First-principles data

Formula  Symmetry  System  Theory  Remark  Result
PbSb2O6-type calcium metaantimonate  P-31m  p-type carriers  r2SCAN + SOC  -  Seebeck coefficient at 900 K (doping 1e+18 per cm³) 895 μV/K; Seebeck coefficient at 900 K (doping 1e+19 per cm³) 697 μV/K; Seebeck coefficient at 900 K (doping 1e+20 per cm³) 498 μV/K; Seebeck coefficient at 900 K (doping 1e+21 per cm³) 301 μV/K
tetragonal BaAl4Sb2O12  I4/m  -  r2SCAN  -  specific heat at 300 K 0.484 J/(g K)
orthorhombic BaVF5  P2_12_12_1  -  r2SCAN+U and HSE06  -  static dielectric constant 9
tetragonal SrAu2F8  I422  n-type carriers  r2SCAN + SOC  -  highest power factor over relaxation time (300 K) 12 ×10¹⁰ W/(m K² s); highest power factor over relaxation time (600 K) 15 ×10¹⁰ W/(m K² s); highest power factor over relaxation time (900 K) 14 ×10¹⁰ W/(m K² s)
orthorhombic HgCd3S4  Pmn2_1  -  r2SCAN+rVV10  -  volume 25 Å³ per atom
cubic hafnium pyrovanadate  Pa-3  p-type carriers  r2SCAN + SOC  The holes are so heavy that they may hop rather than move in bands, which the calculation assumes  Seebeck coefficient at 900 K (doping 1e+18 per cm³) 838 μV/K; Seebeck coefficient at 900 K (doping 1e+19 per cm³) 640 μV/K; Seebeck coefficient at 900 K (doping 1e+20 per cm³) 441 μV/K; Seebeck coefficient at 900 K (doping 1e+21 per cm³) 241 μV/K
triclinic BaAu2GeSe3S  P1  -  HSE06  -  electronic permittivity 6.58; refractive index 2.56; birefringence 0.300; reflectance below the gap 0.193; electronic polarisability 33.3 Å³ per formula unit
rhombohedral KSn4(PO4)3  R3c  -  r2SCAN  -  vibrational free energy (50 K) 78 meV/atom; vibrational free energy (100 K) 75 meV/atom; vibrational free energy (200 K) 62 meV/atom; vibrational free energy (298 K) 42 meV/atom; vibrational free energy (600 K) -52 meV/atom; vibrational free energy (1000 K) -230 meV/atom
trigonal BaMg5As4  P-3m1  T = 300 K  r2SCAN  -  median free path (heat carriers) 6.2 nm; median speed (heat carriers) 2.1 km/s; median lifetime (heat carriers) 3.2 ps
monoclinic Bi3FeO7  P2_1  -  r2SCAN+U  -  rms displacement at 298 K (Bi, a) 0.079 Å; rms displacement at 298 K (Bi, b) 0.081 Å; rms displacement at 298 K (Bi, c) 0.085 Å; rms displacement at 298 K (Fe, a) 0.077 Å; rms displacement at 298 K (Fe, b) 0.080 Å; rms displacement at 298 K (Fe, c) 0.080 Å
LiGaSe2  Pna21  at 300 K  r2SCAN  -  median free path (heat carriers) 130 nm; median speed (heat carriers) 1.9 km/s; median lifetime (heat carriers) 66 ps
rhombohedral CdGaSbSe  R3m  p-type carriers  r2SCAN + SOC  The undoped crystal's own electrons and holes change the coefficient by 10 μV/K or more up to 10¹⁸ per cm³ at 600 K and up to 10¹⁸ at 900 K, and the second set's often at heavier doping and lower temperature too. Those values hang on the gap, and on giving electrons and holes the same relaxation time. r2SCAN usually makes a gap too narrow. HSE06 gives these bands a gap of 0.74 eV  highest power factor over relaxation time (with a coefficient of at least 100 microvolt per K, 300 K) 2.6 ×10¹⁰ W/(m K² s); highest power factor over relaxation time (with a coefficient of at least 100 microvolt per K, 600 K) 9.7 ×10¹⁰ W/(m K² s); highest power factor over relaxation time (with a coefficient of at least 100 microvolt per K, 900 K) 20 ×10¹⁰ W/(m K² s)
orthorhombic K2AuBi  Cmcm  -  HSE06  -  electronic permittivity 7.78; refractive index 2.79; birefringence 0.765; reflectance below the gap 0.223; electronic polarisability 22.7 Å³ per formula unit
rhombohedral rubidium hexafluorobromate(V)  R-3m  -  HSE06  -  electronic permittivity 2.32; refractive index 1.52; birefringence 0.031; reflectance below the gap 0.043; electronic polarisability 9.61 Å³ per formula unit
cubic TiRuAl2  F-43m  -  r2SCAN  -  elastic constant (C11) 203 GPa; elastic constant (C12) 160 GPa; elastic constant (C44) 125 GPa
monoclinic Cu2HgGeTe3S  Cm  -  r2SCAN + SOC  The undoped crystal's own electrons and holes change the coefficient by 10 μV/K or more up to 10²⁰ per cm³ at 300 K, up to 10²⁰ at 600 K and up to 10²⁰ at 900 K, and the second set's often at heavier doping and lower temperature too. Those values, of which some even have their sign reversed, hang on the overlap, and on giving electrons and holes the same relaxation time. r2SCAN can close a real gap. HSE06 gives these bands a gap of 0.27 eV  undoped Seebeck coefficient (third, 300 K) -19 μV/K; undoped Seebeck coefficient (third, 600 K) -33 μV/K; undoped Seebeck coefficient (third, 900 K) -41 μV/K
Ta4GaC3  P63/mmc  -  r2SCAN  -  resistivity rise at 300 K 0.41 % per K; resistivity at 77 K 4.6 μΩ cm; resistivity of 8nm wire along best of three axes at 300 K 47 μΩ cm; current weighted mean free path at 300 K 5.5 nm; Drude lifetime at 300 K 9.2 fs; electronic thermal conductivity by Wiedemann Franz at 300 K 22 W/(m K)
LiP  P21/c  -  HSE06 + SOC  -  undoped conductivity over relaxation time (900 K) 0.00090 ×10¹⁸ per Ω m s
monoclinic BaMn2O(PO4)2  C2  -  r2SCAN+U and HSE06  -  static dielectric constant 9
rhombohedral CGT  R-3  T = 600 K  r2SCAN+rVV10  -  frequency below which heat is carried in 100 nm grains (50%) 42 cm-1; frequency below which heat is carried in 100 nm grains (90%) 75 cm-1
cubic La2Pt2O7  Fd-3m  -  r2SCAN  -  volume 13 Å³ per atom
ThRu2Si2  I4/mmm  -  r2SCAN  -  rms displacement along one axis at 0 K (Th) 0.030 Å; rms displacement along one axis at 0 K (Ru) 0.032 Å; rms displacement along one axis at 0 K (Si) 0.045 Å
Ag2CdSiS4  I-42m  electrons  r2SCAN + SOC  -  highest power factor over relaxation time (300 K) 1.9 ×10¹⁰ W/(m K² s); highest power factor over relaxation time (600 K) 5.2 ×10¹⁰ W/(m K² s); highest power factor over relaxation time (900 K) 9.2 ×10¹⁰ W/(m K² s)
wurtzite AlSb  P63mc  -  r2SCAN+rVV10  -  non-polar reference's energy above the crystal 330 meV/atom
NiAs2O6  P-31m  -  r2SCAN+U  -  rms displacement along one axis at 0 K (Ni) 0.040 Å; rms displacement along one axis at 0 K (As) 0.031 Å; rms displacement along one axis at 0 K (O) 0.049 Å
orthorhombic HfNiSi  Pnma  n-type carriers  r2SCAN + SOC  The undoped crystal's own electrons and holes change the coefficient by 10 μV/K or more up to 10²¹ per cm³ at 300 K, up to 10²¹ at 600 K and up to 10²¹ at 900 K, and the second set's often at heavier doping and lower temperature too. Those values hang on the overlap, and on giving electrons and holes the same relaxation time. HSE06 gives these bands no gap  Seebeck coefficient at 600 K (doping 1e+18 per cm³) -48 μV/K; Seebeck coefficient at 600 K (doping 1e+19 per cm³) -49 μV/K; Seebeck coefficient at 600 K (doping 1e+20 per cm³) -57 μV/K; Seebeck coefficient at 600 K (doping 1e+21 per cm³) -91 μV/K
orthorhombic Sr3Ga2N4  Pnna  -  r2SCAN  -  nearest neighbours (Ga–N) 1.96 Å; nearest neighbours (Sr–N) 2.49 Å
trigonal Mg2Al2S5  P-3m1  n-type carriers  r2SCAN + SOC  -  Seebeck coefficient at 300 K (doping 1e+18 per cm³) -550 μV/K; Seebeck coefficient at 300 K (doping 1e+19 per cm³) -354 μV/K; Seebeck coefficient at 300 K (doping 1e+20 per cm³) -175 μV/K; Seebeck coefficient at 300 K (doping 1e+21 per cm³) -50 μV/K
CaV2O6  C2/m  -  r2SCAN  -  electron Frohlich coupling 3.77; electron polaron binding 280 meV; electron polaron mass 7.0 m_e; hole Frohlich coupling 4.38; hole polaron binding 357 meV; mean longitudinal polar phonon 73 meV
tetragonal MnZrSnO6  P4_2nm  -  r2SCAN+U and HSE06  -  strongest infrared line 437 cm-1; strongest infrared line's intensity 2808 km/mol; total infrared intensity 11366 km/mol; highest polar longitudinal frequency 765 cm-1
zircon-type ScPO4  I41/amd  at 600 K  r2SCAN  -  lattice thermal conductivity (a) 7.0 W/(m K); lattice thermal conductivity (b) 7.0 W/(m K); lattice thermal conductivity (c) 11 W/(m K)
Sr2InGaO5  Cmc21  -  r2SCAN  -  highest phonon frequency 671 cm-1; highest longitudinal phonon frequency at gamma 668 cm-1; mean phonon frequency 299 cm-1; Debye temperature of the mean phonon frequency 573 K; widest phonon gap 13 cm-1; zero point energy 55.6 meV/atom